Simulation summary

PtRh2V3 in Imma by DFT-r2SCAN → elastic constant (C11) 307 GPa, elastic constant (C12) 160 GPa, elastic constant (C13) 199 GPa, elastic constant (C22) 403 GPa, elastic constant (C23) 165 GPa, elastic constant (C33) 293 GPa
CaMg3Ga4 in P4/mmm by DFT-r2SCAN → elastic constant (C11) 85.0 GPa, elastic constant (C12) 17.9 GPa, elastic constant (C13) 44.4 GPa, elastic constant (C33) 63.6 GPa, elastic constant (C44) 25.5 GPa, elastic constant (C66) 15.0 GPa
Na2KP3O9 in P-1 by DFT-r2SCAN → elastic constant (C45) 0.6 GPa, elastic constant (C46) 3.8 GPa, elastic constant (C56) 3.7 GPa
AlZrSc4 in Cmmm by DFT-r2SCAN → elastic constant (C44) 47.7 GPa, elastic constant (C55) 59.8 GPa, elastic constant (C66) 47.0 GPa
Al in I4/mmm by DFT-r2SCAN (remark: elastically unstable) → elastic constant (C11) 35.6 GPa, elastic constant (C12) 128 GPa, elastic constant (C13) 73.5 GPa, elastic constant (C33) 144 GPa, elastic constant (C44) 45.4 GPa, elastic constant (C66) 52.1 GPa
Co2CaBaF8 in P-1 by r²SCAN+U → elastic constant (C45) -6.8 GPa, elastic constant (C46) 3.2 GPa, elastic constant (C56) -11.0 GPa
V2WMoC3 in Cm by DFT-r2SCAN → elastic constant (C44) 151 GPa, elastic constant (C55) 183 GPa, elastic constant (C66) 174 GPa, elastic constant (C15) 23.0 GPa, elastic constant (C25) 0.6 GPa, elastic constant (C35) 71.9 GPa
Zr3NiAl3Ge2 in P-62m by DFT-r2SCAN → elastic constant (C11) 200 GPa, elastic constant (C12) 107 GPa, elastic constant (C13) 85.9 GPa, elastic constant (C33) 232 GPa, elastic constant (C44) 105 GPa